## Y2IrNi3As4 (P-4m2), neutral Ir-on-Ni antisite (4-fold site), 30-atom cell
GGA-PBEsol results
average DOS within approximately ±0.4 eV of the Fermi level: 0.424 states/eV per atom

## Mg2Cd3AgCu2 (C222, #21)
vdW-DF results
average DOS within approximately ±0.4 eV of the Fermi level: 0.267 states/eV per atom

## CsCuAs (C2/m, #12), neutral Cu_As, 36-site supercell
DFT-LDA results
average DOS within approximately ±0.4 eV of the Fermi level: 0.608 states/eV per atom

## Pd2Cu3Ga8 (Cmmm, #65)
SOGGA results
average DOS within approximately ±0.4 eV of the Fermi level: 0.318 states/eV per atom

## LaPd2SbP (Cmme, #67)
WC results
average DOS within approximately ±0.4 eV of the Fermi level: 0.382 states/eV per atom

## hafnium disilicide (HfSi2) (C2/c, #15), Ga_Hf, site fraction 1/10
DFT-LDA results
average DOS within approximately ±0.4 eV of the Fermi level: 0.272 states/eV per atom

## fluorite-type PtSn2
r²SCAN results
remark: doubtful
average DOS within approximately ±0.4 eV of the Fermi level: 0.393 states/eV per atom

## ZrNb4VN6 (R3), neutral Nb-on-Zr antisite, 48-atom cell
r²SCAN results
average DOS within approximately ±0.4 eV of the Fermi level: 0.302 states/eV per atom

## V2GaC (P63/mmc)
optB88-vdW results
average DOS within approximately ±0.4 eV of the Fermi level: 0.593 states/eV per atom

## Hf5C4N (C2/m, #12), Zr_Hf (site 1 of 3), site fraction 1/15
GGA-PBEsol results
average DOS within approximately ±0.4 eV of the Fermi level: 0.163 states/eV per atom

## Ta2Zn3Al3 (Pmmm, #47)
r²SCAN results
average DOS within approximately ±0.4 eV of the Fermi level: 0.293 states/eV per atom

## Ta4MoS3Se7 (Cm, #8), Sb_S (site 1 of 3), site fraction 1/9
MS1 results
average DOS within approximately ±0.4 eV of the Fermi level: 0.525 states/eV per atom

## IrPtSi (F-43m, #216)
DFT-LDA results
average DOS within approximately ±0.4 eV of the Fermi level: 0.297 states/eV per atom

## Ca2AlO4 (I4/mmm), Si substituting for Al, 1 in 5
GAM results
average DOS within approximately ±0.4 eV of the Fermi level: 0.672 states/eV per atom

## ordered NbW0.5Mo0.5 (P4/mmm, #123), neutral W_Mo, 32-site supercell
r2SCAN+SOC results
average DOS within approximately ±0.4 eV of the Fermi level: 0.653 states/eV per atom

## Cs2RuCl4Br2 (I4/mmm, #139)
DFT-LDA results
average DOS within approximately ±0.4 eV of the Fermi level: 0.504 states/eV per atom
DOS spin polarization near E_F: -64.88 %
largest local magnetic moment (spin contribution): 1.345 μ_B

## Ti2Ag (I4/mmm)
HSE results
average DOS within approximately ±0.4 eV of the Fermi level: 0.438 states/eV per atom

## TiPt3Se8 (P-3m1), neutral Se-on-Pt antisite (site 2 of 2), 36-atom cell
optB88-vdW results
average DOS within approximately ±0.4 eV of the Fermi level: 0.292 states/eV per atom

## half-Heusler HfRuSb, neutral Sb_Ru, 24-site supercell
PBEsol+SOC results
average DOS within approximately ±0.4 eV of the Fermi level: 0.453 states/eV per atom

## Sc4Rh2CoPd (R-3m, #166), neutral Co_Pd, 32-site supercell
GGA-PBEsol results
average DOS within approximately ±0.4 eV of the Fermi level: 0.562 states/eV per atom
DOS spin polarization near E_F: 3.56 %
largest local magnetic moment (spin contribution): 0.502 μ_B

## Hf2Zr2TiN5 (I4mm, #107), neutral V_Hf (site 1 of 2), 50-site supercell
r2SCAN+SOC results
average DOS within approximately ±0.4 eV of the Fermi level: 0.324 states/eV per atom

## ordered Zr0.25Ti0.75Fe (P4/mmm, #123), neutral Ti_Zr, 32-site supercell
r²SCAN results
remark: doubtful
average DOS within approximately ±0.4 eV of the Fermi level: 0.387 states/eV per atom

## Hf4Zr3C3N4 (Cm, #8), B_C (site 2 of 3), site fraction 1/9
r2SCAN+SOC results
average DOS within approximately ±0.4 eV of the Fermi level: 0.230 states/eV per atom

## D022 tantalum trialuminide, Ti_Al (site 1 of 2), doped with 2.08% titanium
r²SCAN results
average DOS within approximately ±0.4 eV of the Fermi level: 0.197 states/eV per atom

## Sr2MnReSi2 (P-4m2)
GGA-PBEsol results
average DOS within approximately ±0.4 eV of the Fermi level: 0.738 states/eV per atom
DOS spin polarization near E_F: 2.48 %
VRH shear modulus G: 22.50 GPa
VRH-averaged elastic modulus E: 51.79 GPa
largest local magnetic moment (spin contribution): 2.603 μ_B
Poisson's ratio (Voigt–Reuss–Hill average): 0.151

## delta′-niobium(III) nitride (P6_3/mmc, #194)
HSE12s results
average DOS within approximately ±0.4 eV of the Fermi level: 0.151 states/eV per atom

## LaNiO3 (R-3c)
HSE results
remark: doubtful: the k-mesh, or the interpolation on it, may be too coarse
average DOS within approximately ±0.4 eV of the Fermi level: 0.088 states/eV per atom

## rock-salt ScS (Fm-3m), Bi substituting for Sc, 1 in 27
SG4 results
average DOS within approximately ±0.4 eV of the Fermi level: 0.459 states/eV per atom

## Rb2TcF6 (P-3m1), neutral F interstitial, 27-atom cell
N12 results
remark: doubtful: the average over energy may be far from the value at the Fermi level itself, and can even change the other way
average DOS within approximately ±0.4 eV of the Fermi level: 0.796 states/eV per atom

## ordered Hf0.2Ti0.8C (R-3m, #166), neutral V_C (site 3 of 3), 40-site supercell
HSE results
average DOS within approximately ±0.4 eV of the Fermi level: 0.143 states/eV per atom

## C54 TiSi2 (Fddd), In substituting for Ti, 1 in 12
HSE results
average DOS within approximately ±0.4 eV of the Fermi level: 0.273 states/eV per atom

## Pd25Ge9 (P-3, #147), Pt_Pd (next to 3 Ge and 9 Pd), site fraction 1/25
vdW-DF-cx results
average DOS within approximately ±0.4 eV of the Fermi level: 0.442 states/eV per atom